Calculated properties

- Ga3InHgAs4S (R3m): r²SCAN+rVV10 modulus of rigidity 34 GPa, Young's modulus E 88 GPa
- Zr3CaO (Cmcm): DFT-r2SCAN modulus of rigidity 43 GPa, Young's modulus E 108 GPa